DFT results

Within r²SCAN, Ga2PbTe4 (I422) is found to have a magnetization M of 0.00 μB per atom.